Simulation summary

When the reaction Cu(P(CH3)3)(acac)* + O* → Cu(CH3C(O)CHC(CH2)O)(P(CH3)3)* + OH* on Cu(111) (acac: acetylacetonate) is calculated with rev-vdW-DF2 (remark: this method puts whole depositions too far uphill), the surface reaction energy ΔE, each adsorbate in its own cell is -0.23 eV.
We ran RPBE//r2SCAN+rVV10 on the etch step *MoO2 + *Cl → MoO2Cl(g) (the Mo is an adatom, and takes Cl from the terrace) on Mo(110) with 5.4 Cl/nm² on the terrace (1.12 nm² surface cell) (remark: not checked against measurements; the initial surface has a lower form; the open-shell product is less sure) and found that its reaction energy including product desorption is 2.77 eV.
We ran optB88-vdW//rev-vdW-DF2 on cyclo[C(C(CH₂)(CH₃))CHCHC(CH₃)CHCH]* → cyclo[C(C(CH₂)₂)CHCHC(CH₃)CHCH]* + H* on Ru(101̄5) (remark: not checked against measurements) and found that its surface reaction energy ΔE, each adsorbate in its own cell is -0.20 eV.
We ran PBE0-D3(BJ) on r2SCAN+rVV10 geometries on the reaction Al-O + H2O → Al-OH + H-O of one molecule with one Al-O bond in amorphous-phase MgAl₂O₄ (mean of representative bonds, n = 3) (remark: the same calculation in r2SCAN+rVV10 missed its lab check on reaction energies; a learned potential made the glass; the search is unsure in glasses with a metal; many such bonds gave no path; at some sites the attacked bond doesn't fully break; at some sites it includes a lasting rearrangement of the glass) and found that its E(product) − E(empty glass) − E(free molecule) is 0.30 eV.
We ran optB88-vdW//rev-vdW-DF2 on the surface reaction BHCl_ads → BCl_ads + H_ads on single-crystal Rh(211) (remark: not checked against measurements) and found that its surface reaction energy ΔE, each adsorbate in its own cell is -0.46 eV.
When the reaction O-H* + InMe3 → O-InMe2* + CH4 (first ligand exchange) on hydroxylated monoclinic ZrO2(-111), with 4.5 bridging OH per nm² (1.33 nm² cell) is calculated with RPBE//r2SCAN+rVV10 (remark: not checked against measurements), the overall reaction energy ΔE (isolated reactants → isolated products) is -1.27 eV, the relative energy of the adsorbed product state before desorption (separated reactants = 0) is -1.17 eV and the energy of desorption of the volatile reaction product is -0.10 eV.
When the reaction Mo(NtBu)2(NMe2)2 → Mo(NtBu)(NMe2)2* + NtBu* (Mo(NtBu)2(NMe2)2 = bis(tert-butylimido)bis(dimethylamido)molybdenum) at a full inhibitor layer of butanal (bound by butanal → C4H7O* + ½ H2; 4.0 per nm²), less one molecule per cell, on clean W(110) (1.48 nm² supercell) is calculated with rev-vdW-DF2//r2SCAN+rVV10 (remark: not checked against measurements; a product has no bond to the surface, and might desorb), the energy of the adsorbed products relative to the separated reactants is 0.38 eV.
When the reaction O-H* + Ru(dmpd)2 → O-Ru(dmpd)* + Hdmpd (Ru(dmpd)2 = bis(2,4-dimethylpentadienyl)ruthenium) at a full inhibitor layer of acetic acid (bound by AcOH + OH* → C2H3O2* + H2O; 3.4 per nm²), less one molecule per cell, on non-crystalline SiO₂ with 4.1 surface OH groups per square nanometer (1.45 nm² supercell) is calculated with optB88-vdW//r2SCAN+rVV10 (remark: not checked against measurements; a spectator ligand has slipped on or left its metal; one patch of a glass that a learned potential made; the slab has a lower form), the energy of the adsorbed products relative to the separated reactants is -0.02 eV.